Computed values

- SiH3F adsorbed on Ni/Si-terminated NiSi(010) (axes b < a < c): rev-vdW-DF2 nearest-neighbour Si_ads–Ni_surf distance 2.28 Å, nearest-neighbour H_ads–Ni_surf distance 1.60 Å, F-Si bond length of the adsorbed species 1.62 Å, longest Si-H bond length in the adsorbate 1.71 Å